First-principles data

| Compound | Space group | System | Theory | Remark | Result |
|---|---|---|---|---|---|
| Si | Fd-3m | (111)[11-2] shear superimposed on a constant hydrostatic tensile stress of 2 GPa, other stress components relaxed, stress and strain relative to the hydrostatic state | DFT-r2SCAN | - | Cauchy shear stress τ under 21% shear deformation 8.35 GPa; Cauchy shear stress τ under 24.5% shear deformation 8.83 GPa; Cauchy shear stress τ under 28% shear deformation 9.23 GPa; Cauchy shear stress τ under 31.5% shear deformation 9.52 GPa; Cauchy shear stress τ under 35% shear deformation 9.58 GPa; Cauchy shear stress τ under 38.5% shear deformation 9.60 GPa |
| AlN | P63mc | ordered alloy with Sn on 1 of 8 Al sites, wurtzite structure, neutral Al7SnN8 cell of symmetry P3m1, in shear on (10-10) along [-12-10], other stresses relaxed | DFT-r2SCAN | run without spin, though a magnetic state lies lower at the highest stress | Cauchy shear stress τ under 1.4% shear deformation 0.62 GPa; Cauchy shear stress τ under 2.4% shear deformation 1.67 GPa; Cauchy shear stress τ under 3.5% shear deformation 2.76 GPa; Cauchy shear stress τ under 7% shear deformation 6.44 GPa; Cauchy shear stress τ under 10.5% shear deformation 9.93 GPa; Cauchy shear stress τ under 14% shear deformation 13.0 GPa |